Calculated properties

Q: What does r2SCAN+D3(BJ) give for a Sb_Mo center (site 2 of 4) in ordered MoSe1.25S0.75 (space group Cm, monoclinic) (1/8 substitution)?
A: The a-axis length is 25.95 Å, the b lattice parameter is 3.323 Å, the cell parameter along the c axis is 5.770 Å, the average distance from the dopant site to its 6 nearest neighbors is 2.631 Å and the lattice volume change on a per-atom basis is 3.756 %.